Computed values

At the PET-OMat-S (machine-learned potential) level, hexagonal Ni2SnSb [No. 187] shows a C44 of 69.44 GPa, a Poisson's ratio (Hill) of 0.322, a longitudinal sound speed in the polycrystalline material of 4.512 km/s, a polycrystalline transverse sound velocity of 2.314 km/s and an elastic Debye temperature θD of 298.1 K. At the EAM (force field) level, tetragonal Ti5Ni3 [No. 123] shows a C44 of 83.07 GPa, a Poisson's ratio (Hill) of 0.355, a longitudinal sound speed in the polycrystalline material of 5.449 km/s, a polycrystalline transverse sound velocity of 2.584 km/s and an elastic Debye temperature θD of 350.6 K. According to PET-MAD-S 1.6+D3(BJ) (machine-learned potential), tetragonal Sr4Cl3FAt4 [No. 121] has a C44 of 14.42 GPa and a Poisson's ratio (Hill) of 0.323. According to PET-OMAD-S (machine-learned potential), tetragonal RuPt [No. 129] has a C44 of 124.2 GPa, a Poisson's ratio (Hill) of 0.298, a longitudinal sound speed in the polycrystalline material of 5.174 km/s, a polycrystalline transverse sound velocity of 2.775 km/s and an elastic Debye temperature θD of 381.3 K. At the SevenNet-l3i5 (machine-learned potential) level, K2NaOI [P4/mmm] shows a C44 of 15.87 GPa, a Poisson's ratio (Hill) of 0.186, a longitudinal sound speed in the polycrystalline material of 3.409 km/s, a polycrystalline transverse sound velocity of 2.117 km/s and an elastic Debye temperature θD of 228.3 K. At the PET-MAD-S 1.6+D3(BJ) (machine-learned potential) level, trigonal Bi2STeCl2 [No. 156] shows a C44 of 10.28 GPa and a Poisson's ratio (Hill) of 0.275. At the MACE-MPA-0 (machine-learned potential) level, MgAl2SnO6 [R3] shows a C44 of 83.71 GPa, a Poisson's ratio (Hill) of 0.273, a longitudinal sound speed in the polycrystalline material of 7.939 km/s, a polycrystalline transverse sound velocity of 4.434 km/s and an elastic Debye temperature θD of 680.4 K. According to MACE-MPA-0 (machine-learned potential), tetragonal Zr2Ge [No. 140] has a C44 of 87.14 GPa, a Poisson's ratio (Hill) of 0.233, a longitudinal sound speed in the polycrystalline material of 5.519 km/s, a polycrystalline transverse sound velocity of 3.255 km/s and an elastic Debye temperature θD of 394.6 K. At the DFT (PBEsol) level, hexagonal NaBaAs [No. 194] shows a C44 of 17.73 GPa and a Poisson's ratio (Hill) of 0.396. According to GAM, tetragonal CuAsN2 [No. 122] has a C44 of 93.79 GPa, a Poisson's ratio (Hill) of 0.282, a longitudinal sound speed in the polycrystalline material of 6.150 km/s, a polycrystalline transverse sound velocity of 3.387 km/s and an elastic Debye temperature θD of 493.3 K. According to PET-OMAD-S (machine-learned potential), ZrAu2Ga [I4/mmm] has a C44 of 36.10 GPa, a Poisson's ratio (Hill) of 0.432, a longitudinal sound speed in the polycrystalline material of 3.473 km/s, a polycrystalline transverse sound velocity of 1.198 km/s and an elastic Debye temperature θD of 155.6 K. At the PET-MAD-S 1.6 (machine-learned potential) level, Sc2Ge [P4/nmm] shows a C44 of 55.64 GPa, a Poisson's ratio (Hill) of 0.226, a longitudinal sound speed in the polycrystalline material of 5.692 km/s, a polycrystalline transverse sound velocity of 3.387 km/s and an elastic Debye temperature θD of 405.3 K. At the DFT (r2SCAN) level, tetragonal ScMn2Si2 [No. 139] (remark: doubtful) shows a C44 of 91.39 GPa and a Poisson's ratio (Hill) of 0.248. At the DFT-LDA level, rhombohedral Hg3ZnSTe3 [No. 160] shows a C44 of 11.72 GPa, a Poisson's ratio (Hill) of 0.363, a longitudinal sound speed in the polycrystalline material of 3.079 km/s, a polycrystalline transverse sound velocity of 1.427 km/s and an elastic Debye temperature θD of 154.6 K. At the SevenNet-0 (machine-learned potential) level, tetragonal ZrTa2Al4 [No. 139] shows a C44 of 10.37 GPa, a Poisson's ratio (Hill) of 0.420, a longitudinal sound speed in the polycrystalline material of 4.646 km/s, a polycrystalline transverse sound velocity of 1.727 km/s and an elastic Debye temperature θD of 222.4 K. At the PET-MAD-S 1.6 (machine-learned potential) level, tetragonal LaScRhSi2 [No. 119] shows a C44 of 37.10 GPa and a Poisson's ratio (Hill) of 0.350.